With r2SCAN meta-GGA, we obtain for an In atom (bonded to 5 O; 2.72 Å from the defect) at interstitial H (charge -1; as a hydroxyl; nearest metals In at 2.3 Å, Zn at 2.3 Å, Zn at 2.6 Å, In at 2.7 Å and In at 2.8 Å) in a-In–Ga–Zn–O with cation ratio In:Ga:Zn = 3:1:1 (remark: such values missed their lab check, which had only other elements; a learned potential made the glass; it may ionize in a larger cell; metals trap two of the electrons, and in HSE06 such forms are almost never as stable as charge +1; the sign means little, as η is near 1) an indium-115 quadrupolar coupling C_Q of 218 MHz and an electric field gradient asymmetry parameter of 0.94. Calculations on an interstitial cobalt atom in sapphire (aluminum oxide) (charge +1, spin 1, about S6 symmetry, nucleus: Co with 6 O at 2.05 Å and 2 Al at 2.18 Å, part of the defect and with the most spin) with PBEsol on HSE06 geometries (remark: transition-metal guests' couplings missed their lab check; the orbital term is left out, and may be large) yield a one-third of the trace of the ⁵⁹Co hyperfine tensor of -160 MHz and an axial part (A∥ − A_iso)/2 of the ⁵⁹Co hyperfine coupling of -22.3 MHz. With r2SCAN meta-GGA, we obtain for Al0.67Sc0.33N with 16.7% cation-site Y doping in the layered-hexagonal (h-BN-type) phase, layers held planar (film constrained in plane to the (0001) net of the wurtzite phase, equibiaxial strain 0%, alloy modeled by one Al24Sc16Y8N48 SQS) (remark: not checked against measurements) a ΔE relative to the wurtzite film of 187.8 meV per formula unit. Calculations on the dissociative attachment of a free electron to SeH(NiPr2) (gas phase, products Se(NiPr2)⁻ and H) with r2SCAN-D4//ωB97X-D3(BJ) (remark: not checked against measurements) yield a thermochemical reaction threshold ΔE(0 K) of 1.28 eV. With HSE06 on r2SCAN geometries, we obtain for a Ga atom (bonded to 5 O; 3.65 Å from the defect) at an O vacancy with two H 3.9 and 4.1 Å away (charge 0; as two H on metals; the missing O was bonded to 3 Ga; the metals nearest to the vacant site are Ga at 2.1 Å, Ga at 2.1 Å, Ga at 2.8 Å, Ga at 2.9 Å and Ga at 2.9 Å) in amorphous indium gallium oxide with an atomic In:Ga ratio of 1:5 (remark: such values missed their lab check; a learned potential made the glass; includes a lasting rearrangement of the glass; the sign means little, as η is near 1) a ⁷¹Ga quadrupolar coupling constant C_Q of -11.4 MHz. Calculations on a C atom (in C5H7O2; bonded to 3 H and C; one of 2 alike) of reacted acetylacetone (enol) (split into C5H7O2 (on Zn) and H (on O)) on hydroxylated wurtzite-phase ZnO(10-10) carrying 3.0 terminal and 3.0 bridging OH with 3.0 co-adsorbed H2O per nm² (surface concentration Γ = 0.75 nm⁻²) with r2SCAN on r2SCAN+rVV10 geometries (remark: other products may be lower) yield a Bader atomic charge q(C) in the electronic ground state of 0.01 e, a Q_Bader of C (final state, incl. core-hole charge) of -1.15 e, a Bader electrons gained by the adsorbate upon core-hole creation (overestimates the charge transfer) of 0.11 and a spread of the C 1s initial-state shifts across like atoms (highest minus lowest) of 0.12 eV. With optB88-vdW//rev-vdW-DF2, we obtain for the reaction CCHCHCCO* → CCHCHC* + CO* on Pt(111) (remark: not checked against measurements) a reaction energy with each species adsorbed separately of -0.56 eV. Calculations on the elementary step SiCl2F* + * → SiClF* + Cl* on Mo5Si3(110) with Si termination with harmonic transition-state theory on RPBE//rev-vdW-DF2 yield a base-10 logarithm of the forward reaction rate constant in s⁻¹ at 200 °C of 11.3, a base-10 logarithm of the forward reaction rate constant in s⁻¹ at 300 °C of 11.6, a base-10 logarithm of the forward reaction rate constant in s⁻¹ at 400 °C of 11.8 and a log10(k_rev/s⁻¹) at 300 °C, per site at unit coverages of 5.1.